DFT results

Compound  Case  Theory  Remark  ¹⁷O quadrupolar coupling constant C_Q [MHz]
amorphous multicomponent oxide with In, Ga and Zn cations in a mole ratio of 3:2:1  O atom (bonded to 1 In and 1 Ga; to 2 In and 1 Ga without the defect; 1.68 Å from the defect) at interstitial H (charge +1; as a hydroxyl; nearest metals In at 2.5 Å, Zn at 2.5 Å, Zn at 2.8 Å, In at 2.9 Å and In at 3.0 Å)  LAK on r2SCAN geometries  such values missed their lab check; a learned potential made the glass; the sign means little, as η is near 1  -3.39